Computed values

the gas-phase dissociative ionization e⁻ + AlMe2(NHtBu) → AlMe2⁺ + NHtBu + 2 e⁻ was studied in ωB97M-V//ωB97X-D3(BJ) (remark: not checked against measurements), where its thermochemical threshold at 0 K equals 10.46 eV.
Within B2GP-PLYP-D3(BJ)//ωB97X-D3(BJ), TaF<sub>4</sub>(CO)⁻ formation by electron attachment to gas-phase TaF<sub>5</sub>(CO) with loss of a neutral fluorine atom (remark: not checked against measurements) is found to have a thermochemical threshold at 0 K of 3.76 eV.
the ionizing electron–Y(SiH<sub>3</sub>)Cl<sub>2</sub> collision producing YCl<sub>2</sub> + SiH<sub>3</sub>⁺ + 2e in the gas phase was studied in ωB97M-V//ωB97X-D3(BJ) (remark: not checked against measurements), where its thermochemical threshold at 0 K equals 10.49 eV.
SiH<sub>3</sub>SiH⁻ formation by electron attachment to gas-phase Si<sub>2</sub>H<sub>5</sub> with loss of a neutral hydrogen atom was studied in CCSD(T)//ωB97X-D3(BJ) (remark: not checked against measurements), where its thermochemical threshold at 0 K equals 1.40 eV.